Calculated properties

Task: estimate the CCSD(T)//ωB97X-D3(BJ) result for gaseous PbBr2 (name: lead dibromide) (remark: not checked against measurements).
Answer: ionization energy without geometry relaxation 9.77 eV, IP_ad 9.39 eV, vertical EA 1.61 eV, adiabatic electron affinity (AEA) 1.87 eV and VDE of the anion 1.99 eV

Task: estimate the r²SCAN + spin-orbit coupling + Boltzmann transport with a constant mean free path result for orthorhombic Ga₄NiY in Cmcm (r2SCAN structure, axes a < c < b) (remark: the same calculation in r2SCAN missed its lab check).
Answer: apparent carrier concentration from the magnitude of the mean Hall coefficient at 295 K 3.03 ×10²² cm⁻³ and Hall mobility at 295 K normalized to a 1 nm mean free path 1.28 cm²/(V s)

Task: estimate the HSE06 on r²SCAN geometries result for an O atom (bonded to 1 Ga and 2 Zn; 3.97 Å from the defect) at an O vacancy (charge +2; the missing O was bonded to 1 Ga and 3 Zn; nearest metals Zn at 2.1 Å, Zn at 2.1 Å, Ga at 2.1 Å, Zn at 2.3 Å and Ga at 3.1 Å) in am-InGaZnO₄ (remark: such values missed their lab check; a learned potential made the glass).
Answer: ¹⁷O NMR quadrupolar coupling parameter C_Q 4.03 MHz

Q: What does hybrid DFT (HSE06) give for O vacancy near the amorphous HfO₂/amorphous InGaZnO₄ interface (0.8 Å into the amorphous HfO2 from interface 1, at a site bonded to 1 Ga + 2 Hf + 1 Zn) (remark: one site in one model; one charge is only metastable; a nearby site is lower; a lower state of another sort isn't counted; includes a wider rearrangement of the stack; not converged with the cell's size; a lower structure may be missing; this method missed its lab check; includes rebonding)?
A: The vertical trap level ET − EV(a-InGaZnO₄) for charge +1 → +2 is 2.41 eV, the energy gained by relaxing the defect in charge state +2 from the geometry of charge state +1 is 2.14 eV and the offset ΔQ of the potential energy minima in the configuration coordinate diagram, +2/+1 is 20.1 amu^½ Å.

Q: What does optB88-vdW//rev-vdW-DF2 give for protonation of adsorbed acac by NH₃* to form Hacac* and NH₂* on Ni(111) (Hacac: acetylacetone (enol), acac: acetylacetonate) (remark: not checked against measurements)?
A: The reaction energy relative to isolated adsorbed species, without coadsorbate interactions is 0.51 eV.

Task: estimate the TASK on r²SCAN geometries result for InP (F-43m) with Cd replacing 1.56% of the In atoms (3.1×10²⁰ cm⁻³) (periodic array of neutral dopants, at the undoped r2SCAN+rVV10 lattice, no spin-orbit coupling) (remark: not checked against measurements).
Answer: height of the valence-band maximum (VBM) above the Fermi energy 0.112 eV and EC − EF 1.898 eV

Task: estimate the HSE06 ΔSCF on r²SCAN geometries result for carbon at the oxygen position (CO) in monoclinic ordered Hf₀.₅Zr₀.₅O₂ in Pc (polar orthorhombic phase, Hf and Zr in alternate (001) planes, charge +2, on the O site with 2 Hf at 2.12 to 2.24 Å and 2 Zr at 2.15 to 2.26 Å, atom: Hf with 6 O at 2.03 to 2.27 Å and 1 C at 2.18 Å, 2.2 Å from the defect) (remark: such values missed their lab check, which had only other elements; the frozen core may make Hf's shifts 10 to 20% too large).
Answer: ΔEB(Hf 4f) relative to the perfect crystal -0.53 eV

Q: What does HSE06-D3(BJ)//r²SCAN+rVV10 give for the reaction Hf(dmae)* + 3 F* → Hf vacancy + HfF3(dmae)(g) (dmae = 2-dimethylaminoethoxide) at a top Hf atom (originally bonded to already come out onto the surface, 6.3 Å from its site, and has 6 F) on fluorinated (1̄11)-oriented slab of monoclinic HfO₂ with 18.3 × 10¹⁴ fluorine atoms per cm² (in a rebuilt form of the surface, 1.31 nm² cell) (remark: not checked against measurements; the surface has many rebuilt forms, and lower ones may exist; the surface is metastable, as it has a lower form)?
A: The energy cost of releasing the etch product from the surface into the gas phase is 3.06 eV.

Task: estimate the RPBE//rev-vdW-DF2 result for AlFI₂ on the Al/Rh-terminated (110) surface of RhAl (remark: the same calculation in rev-vdW-DF2 missed its lab check on binding energies; a bond is so stretched that an adsorbate may be little more than its pieces; some starts fell apart, so it may be short-lived).
Answer: ΔG of adsorption at 200 °C and a pressure of 10 Pa, harmonic adsorbate model -0.54 eV, ΔG of adsorption at 300 °C and a pressure of 10 Pa, harmonic adsorbate model -0.28 eV and ΔG of adsorption at 400 °C and a pressure of 10 Pa, harmonic adsorbate model -0.02 eV

Q: What does PBEsol ΔSCF on r²SCAN+rVV10 geometries give for a C atom (bonded to 2 O and C, and to N of the surface) of intact adsorbed tBuCOOH on pristine TiN(100) (coverage 0.86 per nm²) (remark: not checked against measurements; at best metastable, as a reacted form is lower; the hole is probably overscreened in this small cell)?
A: The core-level C 1s binding-energy shift (relative to C bonded to 2 O and C in gaseous tBuCOOH, after adding the adsorbate-free surface's work function) is -3.16 eV.

Task: estimate the hybrid DFT (HSE06) result for arsenic at the aluminum position (AsAl) in wurtzite aluminum nitride (charge +1, spin 1/2, about Cs symmetry, nucleus: N with 3 Al at 1.88 to 1.91 Å and 1 As at 2.04 Å, with the most spin) (remark: this charge is never the stable one).
Answer: ¹⁴N principal hyperfine coupling constant (smallest in magnitude) 64.9 MHz, intermediate-magnitude principal value of the ¹⁴N hyperfine tensor 65.1 MHz, A(¹⁴N) principal value (largest in magnitude) 104 MHz and core-polarization correction to the ¹⁴N Fermi-contact hyperfine coupling -12.0 MHz

Task: estimate the DFT-PBEsol result for randomly distributed substitutional Cl on N sites in cubic tantalum mononitride in Fm3̄m (5.8 per 100 lattice sites, or 12% of the N sites) (remark: the perfect host distorts too; the lattice partly rebuilt itself on relaxing; a cell changed shape, which a film might not allow).
Answer: typical spacing from one chlorine atom to the closest other chlorine atom 2.95 Å, typical distance d(Cl–N) to the closest N atom 2.80 Å, typical distance d(Cl–Ta) to the closest Ta atom 2.47 Å, typical spacing from one nitrogen atom to the closest other nitrogen atom 2.86 Å, typical distance d(N–Ta) to the closest Ta atom 2.13 Å and typical spacing from one tantalum atom to the closest other tantalum atom 2.79 Å

Task: estimate the rev-vdW-DF2 result for SiH4 adsorbed on Mo(110) precovered with 8.0 O per nm² (1.12 nm² cell) (remark: the layer rearranges into a higher form than its reference, and a lower one may exist; an adsorbed state may be short-lived; it may split as it lands).
Answer: Bader charge on the adsorbate (net) -0.57 e, ΔΦ (after minus before adsorption) 0.05 eV and harmonic ν_max of the adsorbate 2172 1/cm

Q: What does harmonic transition-state theory on RPBE//rev-vdW-DF2 give for the reaction Ir(MeCp)(chd)* → Ir(cyclo[C(CH2)CHCHCHCH])(chd)* + H* on Ir(111) precovered with 3.7 NH per nm² (1.61 nm² cell, chd: 1,3-cyclohexadiene) (remark: the search may have missed a lower arrangement of the layer; any barrier to entering the layer is left out; may be too fast, as any rise to the separated fragments isn't counted)?
A: The log10 of the probability of reaction per impinging gas molecule at 300 °C, provided the layer does not block it is -19.2.

Q: What does HSE06 on r²SCAN geometries give for an extra Pb atom in amorphous Al2O3 (mean over cells' lowest sites) (remark: not checked against measurements; a learned potential made the glass)?
A: The (4+/2+) level relative to the valence band maximum is 0.40 eV.

Q: What does optB88-vdW//rev-vdW-DF2 give for adsorbed atomic Br on Si-terminated TaSi₂(101̄2) (remark: the same calculation in rev-vdW-DF2 missed its lab check on binding energies)?
A: The ΔG of adsorption at 200 °C and a pressure of 10 Pa, harmonic adsorbate model is -2.11 eV, the ΔG of adsorption at 300 °C and a pressure of 10 Pa, harmonic adsorbate model is -1.91 eV and the ΔG of adsorption at 400 °C and a pressure of 10 Pa, harmonic adsorbate model is -1.70 eV.

Task: estimate the r²SCAN+rVV10//rev-vdW-DF2 result for SiH₃SiH on Si-terminated tetragonal MoSi₂(112) (remark: the same calculation in rev-vdW-DF2 missed its lab check).
Answer: formation energy w.r.t. SiH₄(g) + H₂(g) -0.84 eV

Q: What does HSE06 on r²SCAN geometries give for an O atom (bonded to 1 In and 3 Zn at 1.95 to 2.20 Å) in amorphous InGaZnO_x (In/Ga/Zn molar ratio 2/1/2) (defect-free, quenched sample 3) (remark: such values missed their lab check; a learned potential made the glass; the sign means little, as η is near 1)?
A: The ¹⁷O NMR quadrupolar coupling parameter C_Q is -1.92 MHz.

Task: estimate the PBE0-D3(BJ)//ωB97X-D3(BJ) result for the gas-phase dissociative ionization e⁻ + BF3(SMe2) → BF3⁺ + Me2S + 2 e⁻ (remark: not checked against measurements).
Answer: thermochemical onset at 0 K 15.54 eV

Q: What does ωB97M-V/C-PCM//B3LYP-D4 give for the aqueous oxidation of the Ge-Si bond of GeH2(SiH3)-SiH3 (a cluster model of SiGe) by ClO⁻ (3 further explicit waters, etchant at 1 mol/L, one-step oxidation) (remark: this method missed its lab check)?
A: The free energy of the pre-reaction complex with respect to the isolated reactants at 25 °C is 40.2 kJ/mol, the Gibbs energy of the transition state relative to the separated reactants (Ge-O forms, Si-O forms, Ge-Si breaks and O-Cl breaks, 25 °C) is 55.5 kJ/mol and the relative Gibbs energy of the post-reaction complex (25 °C, separated reactants as zero) is -372.3 kJ/mol.

Task: estimate the LAK on r²SCAN geometries result for a Zn atom (bonded to 4 O; 3.13 Å from the defect) at an O vacancy holding one H (charge +1; as H on metal; the missing O was bonded to 4 Zn; nearest metals Zn at 1.9 Å, Zn at 2.0 Å, Zn at 2.0 Å, Zn at 2.8 Å and Zn at 3.1 Å) in a-InZnO (In:Zn = 1:5) (remark: such values missed their lab check; a learned potential made the glass).
Answer: C_Q(⁶⁷Zn) 12.6 MHz

Q: What does transition-state theory on rev-vdW-DF2//r²SCAN+rVV10 give for SiH3Cl adsorbed on amorphous Si₃N₄ film surface with NH₂ and NH site densities of 4.3 and 4.3 nm⁻², respectively (1.16 nm² cell) (remark: not checked against measurements; one patch of a glass that a learned potential made; the slab has a lower form)?
A: The molecular desorption activation energy from the local Arrhenius slope at 250 °C is 0.66 eV, the log10[k_des,mol (s⁻¹)] at 150 °C is 9.1, the log10[k_des,mol (s⁻¹)] at 250 °C is 10.6, the log10[k_des,mol (s⁻¹)] at 350 °C is 11.6 and the log10[k_des,mol (s⁻¹)] at 450 °C is 12.3.

Task: estimate the hybrid DFT (HSE06) result for V_O–H complex near the a-HfO₂/a-InGaZn₄O₇ interface (0.9 Å into the amorphous InGaZn4O7 from interface 2) (remark: one site in one model; a nearby site is lower; a lower state of another sort isn't counted; a lower structure may be missing; the passivant doesn't stay bonded at the defect; its depth differs with its charge; not checked against measurements).
Answer: H binding energy relative to interstitial H 5.8 Å into a-InGaZn₄O₇, positive if bound, EF at the VBM of a-InGaZn₄O₇ 0.53 eV

Task: estimate the r²SCAN+rVV10 result for the reaction Cu* + 2 H(Me2amd)(g) → Cu(Me2amd)2(g) + H2(g) (Me2amd = N,N'-dimethylacetamidinate) at the added Cu atom (originally bonded to 3 Cu) on adatom-bearing Cu(111) (1.37 nm² cell) (remark: not checked against measurements).
Answer: overall reaction energy, normalized per atom removed 1.13 eV

Q: What does transition-state theory on rev-vdW-DF2//r²SCAN+rVV10 give for the reaction PH2* + H* → PH* + H2(g) (elimination from an adsorbed fragment; the group's H leaves with the other site's H, and its P atom bonds to that site) at the two atoms of one dimer (Si-PH2 and Si-H) on otherwise H-covered Si(001)-2×1 (2.36 nm² cell) (remark: not checked against measurements; a spin crossing wasn't calculated)?
A: The log k (base 10, s⁻¹), 400 °C is -2.4, the log k (base 10, s⁻¹), 600 °C is 1.5, the log k (base 10, s⁻¹), 800 °C is 3.9 and the log k (base 10, s⁻¹), 1000 °C is 5.6.

Q: What does hybrid DFT (HSE06) give for F on O's site in alpha-quartz GeO2 in P3121 (charge 0, spin 1/2, about C1 symmetry, nucleus: O with 2 Ge at 1.75 Å, 3.33 Å from the atom with the most spin) (remark: this charge is never the stable one)?
A: The isotropic hyperfine interaction with the oxygen-17 nucleus is -10.4 MHz, the anisotropic ¹⁷O hyperfine coupling constant b (A∥ = a + 2b) is -0.74 MHz, the oxygen-17 quadrupole coupling constant (QCC) is -7.66 MHz, the nuclear quadrupole coupling asymmetry η is 0.61, the ∫(ρ↑ − ρ↓) dV over the atom's Voronoi cell is 0.012 electrons and the Ns↑ − Ns↓ in the atom's PAW sphere is 0.001 electrons.

Q: What does ωB97M(2)//PBE0-D3(BJ) give for the gas-phase reaction Rh(EtCp)(chd) + H2 → RhH(chd) + EtCpH (chd: 1,3-cyclohexadiene) (remark: not checked against measurements; the saddle lies below the separated products; oxidative addition wasn't searched)?
A: The enthalpy of activation, ΔH‡, at T = 298 K for a single step, with separated reactants as the zero of enthalpy is 201.3 kJ/mol.

Task: estimate the r²SCAN on r²SCAN+rVV10 geometries result for an O atom (in H3O3Si; bonded to H and O; accepting an H bond from O, donating an H bond to O) of the adsorbed product of the step O-SiH3* + O3 → O-SiH2(OOOH)* (earlier: SiH3(NiPr2) binds at O-H and loses NiPr2 as HNiPr2) on (101) face of alpha-cristobalite SiO₂ carrying 4.9 hydroxyls per square nanometre as single silanols (coverage 0.61 per nm²) (remark: the product may have lower forms).
Answer: O Bader charge (ground state) -0.61 e

Q: What does ωB97M-V//ωB97X-D3(BJ) give for gaseous HfF4(PH3) (name: tetrafluoro(phosphine)hafnium)?
A: The root-mean-square orbital radius r_rms of the excess electron (relaxed anion) is 2.2 Å.

Task: estimate the CCSD(T)//PBE0-D3(BJ) result for the gas-phase reaction Ga(vinyl)Cl2 → GaHCl2 + C2H2 (remark: not checked against measurements).
Answer: ΔH‡_298K for a single step 252.9 kJ/mol

Q: What does DFT (r2SCAN) give for a Zn atom (bonded to 4 O; 2.53 Å from the defect) at interstitial H (charge -1; as H on metal; nearest metals Zn at 1.8 Å, In at 1.9 Å, Zn at 2.5 Å, In at 2.7 Å and Ga at 3.3 Å) in amorphous InGaZnO_x (In/Ga/Zn molar ratio 3/1/2) (remark: such values missed their lab check; a learned potential made the glass; usually not the lowest form at this charge; includes a lasting rearrangement of the glass)?
A: The C_Q(⁶⁷Zn) is 21.3 MHz and the asymmetry parameter of the nuclear quadrupole interaction is 0.64.

Task: estimate the RPBE//PBE0-D3(BJ) result for the gas-phase reaction Ta((CH3)3CN)(N(CH3)2)3 → Ta(CH3C(CH3)N)(N(CH3)2)3 + CH3 (remark: not checked against measurements).
Answer: ΔH_rxn at 298 K 233.4 kJ/mol